Calculated properties

formula  system  functional  remark  ¹⁷O quadrupolar coupling constant C_Q [MHz]  electric field gradient asymmetry parameter
amorphous Ga-Zn oxide (Ga:Zn = 2:1)  O atom (bonded to 2 Ga and 1 Zn; 3.08 Å from the defect) at an O vacancy holding two H (charge +2; as one H on metal and a hydroxyl; the missing O was bonded to 2 Ga and 1 Zn; nearest metals Zn at 1.7 Å, Ga at 1.8 Å, Ga at 3.1 Å, Ga at 3.3 Å and Ga at 3.3 Å)  r2SCAN  such values missed their lab check; a learned potential made the glass; includes a lasting rearrangement of the glass  4.10  0.67